| Compound | Space group | Case | Functional | Remark | γ_surf [J/m2] | observed |
|---|---|---|---|---|---|---|
| Ta5W (010) | Cmmm | slab thickness = 6.9 Å | EAM (force field) | - | 1.99 | - |
| HfIrIn | P-62m | (10-10) surface, 15.5 Å film | vdW-DF3-opt1 | doubtful: it includes the strain energy of another functional's geometry | 2.01 | - |
| Rh5Pt2 (100) | I4/mmm | slab thickness = 4.0 Å | r2SCAN+SOC | doubtful: it includes the strain energy of another functional's geometry | 2.43 | - |
| LiCaAs | P4/nmm | (100) surface, 10.5 Å film | HSE06 | - | 0.92 | - |
| SrRhAuGa2 | P4/nmm | (110) surface, 6.5 Å film | rev-vdW-DF2 | doubtful: it includes the strain energy of another functional's geometry | 1.20 | - |
| ordered Ba0.8Ca0.2Te (11-20) | R-3m | slab thickness = 9.6 Å | HSE06 | - | 0.51 | - |
| Zr3Ru2Si4 | C2/m | (010) surface, 6.0 Å film | HSE12 | doubtful: it includes the strain energy of another functional's geometry | 2.27 | - |
| Nb5Se4 | I4/m | (001) surface, 6.8 Å film | PET-MAD-S 1.6 (machine-learned potential) | - | 1.35 | - |
| phosphorus pentabromide (010) | Pbcm | slab thickness = 8.8 Å | HSE06 | doubtful: it includes the strain energy of another functional's geometry | 0.04 | - |
| Sr2PdCuAs4 (110) | Amm2 | slab thickness = 7.9 Å | PBEsol | - | 0.81 | - |
| InAl5As6 (100) | C2 | slab thickness = 6.1 Å | PBEsol | - | 0.83 | - |
| RhCo | I41/amd | (001) surface, 12.9 Å film | HSE06 | doubtful: it includes the strain energy of another functional's geometry | 1.93 | - |
| Nb4Ru5Ni (110) | C2/m | slab thickness = 8.0 Å | LDA | doubtful: it includes the strain energy of another functional's geometry | 3.20 | - |
| V2CSn MAX phase (11-20) | P63/mmc | slab thickness = 7.7 Å | PET-MAD-S 1.6 (machine-learned potential) | - | 2.18 | - |
| Ta8Cr (110) | I4/mmm | slab thickness = 20.6 Å | PBEsol | - | 2.58 | - |
| Au2Cu3 (0001) | R-3m | slab thickness = 14.3 Å | EAM (force field) | - | 1.35 | Cu0.6Au0.4 (alloy): mean surface energy 0.93 J/m² (1123 K) |
| In2Te | P-3m1 | (0001) surface, 5.5 Å film | r2SCAN | - | 0.26 | - |
| V3Cr5 (110) | P4/mmm | slab thickness = 8.1 Å | HISS | doubtful: it includes the strain energy of another functional's geometry | 3.59 | - |
| La3AuS6 | P-1 | (110) surface, 10.7 Å film | PBEsol | doubtful: the cells may differ in a second way, such as a distortion that only some of them made, so their differences needn't come from the stated change | 0.58 | - |
| Ba3CaMg (001) | Cmcm | slab thickness = 12.5 Å | PET-MAD-S 1.6 (machine-learned potential) | - | 0.34 | - |
| HfTi2SiO8 (100) | Cmm2 | slab thickness = 9.6 Å | HISS+SOC | doubtful: it includes the strain energy of another functional's geometry | 1.03 | - |
| Ti2GeO6 | C2/c | (001) surface, 10.1 Å film | HSE06 | doubtful: it includes the strain energy of another functional's geometry | 1.17 | - |
| gallium antimonide (001) | P42/mnm | slab thickness = 6.5 Å | SevenNet-0 (machine-learned potential) | - | 0.34 | - |
| NpNi2Ge2 | I4/mmm | (100) surface, 6.0 Å film | SOGGA | not the ground state; doubtful: it includes the strain energy of another functional's geometry | 1.93 | - |